DFT results

compound; system; method; remark; segregation energy from its most stable site in bulk Rh (negative if bound) [eV]
C interstitial at the asymmetric Σ27 (1 -4 1)/(-11 -4 5) grain boundary in fcc Rh (35.4° misorientation); site at rank 67 of 129 in descending stability according to a machine-learned interatomic potential, solute atoms per area 1.09 nm⁻²; r2SCAN meta-GGA; not checked against measurements; -0.09